{"formula": "Ge2N2O", "sg": "Cmc21", "xc": "r2SCAN", "highest zone-centre vibration of the computed cell [cm⁻¹]": 912.9}
{"formula": "TaWGeSi3", "sg": "P4mm", "case": "+1.6% biaxial strain in the (100) plane, other dimensions held", "xc": "PBEsol", "density of states within about 0.2 eV of the Fermi level [states/eV per atom]": 0.243, "energy relative to the unstrained cell [meV/atom]": 10.54, "mean in-plane stress, positive in tension [GPa]": 7.157}